First-principles data

cluster of 5 cobalt atoms on a silanized, (101)-oriented α-cristobalite SiO$_2$ substrate with 2.4 trimethylsilyloxy and 2.4 OH groups per square nanometre, unreacted with the surface / PBEsol (remark: the same calculation in r2SCAN+rVV10 missed its lab check; may include a change of the surface itself; an atom lies within the surface; rests on an intact structure that is metastable against reacting with the surface; the flat form may be barely stable, or a saddle; the flat form isn't level) / ΔE(upright or heaped − flat-lying): -1.27 eV
cubic Al1 Co1 [Pm-3m], under a constant hydrostatic pressure of 8 GPa, in shear on (110) along [001], other stresses relaxed, stress and strain counted from the hydrostatic state / r²SCAN (remark: run without spin, though a magnetic state lies lower at the highest stress) / enthalpy per atom relative to the unsheared state at a shear strain of 1.4%: 1.2 meV/atom / enthalpy per atom relative to the unsheared state at a shear strain of 3.5%: 7.5 meV/atom / enthalpy per atom relative to the unsheared state at a shear strain of 7%: 29.7 meV/atom / enthalpy per atom relative to the unsheared state at a shear strain of 10.5%: 65.3 meV/atom / enthalpy per atom relative to the unsheared state at a shear strain of 14%: 112.2 meV/atom / enthalpy per atom relative to the unsheared state at a shear strain of 17.5%: 168.4 meV/atom
amorphous oxide with a metal composition of In:Ga:Zn = 1:4:1, hydroxyl's O at interstitial H (charge -1; with two electrons trapped on metals) / r2SCAN ΔSCF (remark: a learned potential made the glass; without the cell's charged background, about 0.2 eV higher per unit of positive charge; some sites may ionize in a larger cell; some sites aren't minima in HSE06; most sites include a lasting rearrangement of the glass; most sites are probably less stable than at charge +1) / mean O 1s binding energy of 34 sites minus that of all O atoms in the defect-free film: 0.99 eV / lowest of 34 site-resolved oxygen 1s binding-energy shifts, with the oxygen mean in the defect-free film taken as zero: -0.26 eV / E$_b$(O 1s, highest of 34 sites) − E$_b$(O 1s, defect-free film mean): 1.87 eV / average O 1s binding energy shift of the 7 O atoms coordinated by 2 Ga, with respect to the O average in the defect-free film: 1.23 eV / mean O 1s binding-energy shift of the 7 sites coordinated by 1 In and 1 Ga, referenced to the mean for O in the defect-free film: 0.87 eV / mean O 1s binding-energy shift of the 4 sites coordinated by 1 In and 2 Ga, referenced to the mean for O in the defect-free film: 1.14 eV
Te-substituted InSb (F-43m, 3.12% Te occupancy on the Sb site, 4.5×10²⁰ cm⁻³), periodic array of neutral dopants, at the undoped r2SCAN+rVV10 lattice, no spin-orbit coupling / HSE06 on r2SCAN geometries (remark: not checked against measurements) / electron–dopant scattering potential (rms matrix element × cell volume) for states 0.83 Å⁻¹ apart and 0.74 eV from the band edge: 66 eV Å³
reaction Co(Me-amd)2* → Co(CH3NC(CH2)NCH3)(Me-amd)* + H* on Si-terminated CoSi2(111) precovered with 6.1 I per nm², 1.49 nm² cell, Me-amd: N,N'-dimethylacetamidinate / RPBE//rev-vdW-DF2 (remark: an adsorbed state may be short-lived; the surface itself rearranges; the search may have missed a lower arrangement of the layer; the reactant is unbound in this method, so this means little) / activation energy from the adsorbed reactant: 2.50 eV
inward hydrogen diffusion at NiAl(100) (Al-terminated), the most weakly bound atom of an adsorbed layer of 10.6 H atoms/nm² (7 per cell), with the others left on the surface, from its most stable site on the surface to that up to 2.15 Å deep, no tunneling / BEEF-vdW + harmonic transition-state theory on rescaled rev-vdW-DF2 geometries and vibrations (remark: not checked against measurements) / lg(k/s⁻¹) at 200 °C: 4.5 / lg(k/s⁻¹) at 300 °C: 5.9 / lg(k/s⁻¹) at 400 °C: 6.9
amorphous oxide with a metal composition of In:Ga:Zn = 1:3:2, O atom (bonded to 2 Ga and 2 Zn; 3.16 Å from the defect) at an O vacancy holding one H (charge +1; as H on metal; the missing O was bonded to 1 Ga and 3 Zn; nearest metals Zn at 1.9 Å, Zn at 1.9 Å, Ga at 2.4 Å, Zn at 3.0 Å and Ga at 3.4 Å) / HSE06 on r2SCAN geometries (remark: such values missed their lab check; a learned potential made the glass) / electric quadrupole coupling constant C_Q of the O-17 nucleus: -2.74 MHz
S at the Mo/TaN coincidence phase boundary, (110) plane of Mo against the Ta-terminated (0001) plane of WC-type TaN, one solute atom per 1.05 nm², matched at 15:14 surface cells, rotated by 0.4°, TaN strained by 1.4% and -0.7% / r²SCAN (remark: not checked against measurements; an idealized interface, with no sites tried inside the TaN) / ΔE$_{seg}$ for the most stable segregation site, bulk Mo substitutional reference (negative = attractive): -0.80 eV
cleavage of CNH* into CN* + H* on a D0₂₃ ZrAl$_3$(110) slab terminated by Al / RPBE//rev-vdW-DF2 (remark: not checked against measurements) / reaction energy for separately adsorbed reactants and products: -0.63 eV
Ba,Ta-codoped polar orthorhombic HfO$_2$ (Pca2₁) with 6.25% Ba and 12.5% Ta on the cation sites, stress-free, one quasi-random Hf26Ta4Ba2O64 cell, uniform polarization reversal with the polar and spacer layers swapping roles / HSE06 on r2SCAN+rVV10 geometries (remark: not checked against measurements; may be too low, as this method's own top may lie elsewhere) / transition-state energy for polarization switching, relative to the initial polar state: 7.4 meV per formula unit
adsorbed CH$_3$CH(CH$_3$)NH$_2$ on the Al/Cu-terminated (001) facet of the η2 phase of CuAl (lattice parameters a > c > b) / rev-vdW-DF2 / change in zero-point energy upon adsorption: 0.06 eV / net atoms-in-molecules (AIM) charge of the adsorbate: -0.11 e / work function change upon adsorption at one adsorbate per 1.23 nm²: -0.79 eV / highest harmonic wavenumber of the adsorbate: 3337 cm^-1
Si, Au-Ge pair (Au$_{Si}$–Ge$_{Si}$), charge +1, spin 1, about Cs symmetry, nucleus: Si with 3 Si at 2.34 to 2.37 Å and 1 Au at 2.43 Å, 2.43 Å from the atom with the most spin, mean of 2 alike / r2SCAN on HSE06 geometries (remark: the ground state is unsure; the isotropic part lacks core polarization) / isotropic hyperfine interaction with the ²⁹Si nucleus: -39.6 MHz / ²⁹Si anisotropic HFCC A$_{aniso}$ (A∥ = A$_{iso}$ + 2A_aniso): -13.8 MHz
4H-SiC, F-Si pair (F$_{C}$–Si$_{C}$), 4H polytype, charge +1, on the C site with 4 Si at 1.89 Å, atom: C with 4 Si at 1.86 to 1.92 Å, 3.2 Å from the defect / PBEsol ΔSCF on r2SCAN geometries (remark: such values missed their lab check) / carbon 1s core-electron binding energy minus its value at the same site in the defect-free lattice: 0.82 eV / C 1s BE shift referenced to the mean over C sites in the pristine host: 0.79 eV
WCl$_6$ + GeH$_3$ → WCl$_5$ + GeH$_3$Cl (abstraction, gas phase) / r2SCAN-D4//ωB97X-D3(BJ) (remark: the same calculation in ωB97M-V missed its lab check on transition metals' reaction enthalpies; strong spin-orbit coupling is left out) / ΔH$_r$(T = 298 K): -154.3 kJ/mol
amorphous In-Ga-Zn oxide (In:Ga:Zn = 2:1:1), In atom (bonded to 6 O at 2.07 to 2.23 Å) (the lower in coupling of 2 such), defect-free, quenched sample 8 / r²SCAN (remark: such values missed their lab check, which had only other elements; a learned potential made the glass) / ¹¹⁵In NMR quadrupolar coupling parameter C_Q: -150 MHz / quadrupole asymmetry parameter η: 0.74
substrate-free HfO$_2$ film 8 cation layers thick, cut parallel to the (-101) plane of the monoclinic P21/c crystal, with 3 H2O taken up on each face per 35 Å² cell / r2SCAN+rVV10 (remark: the same calculation in HSE06 missed its lab check; sensitive to the arrangement of H; the k-mesh can miss a band edge) / IE from the bulk valence band edge (two-face mean): 6.30 eV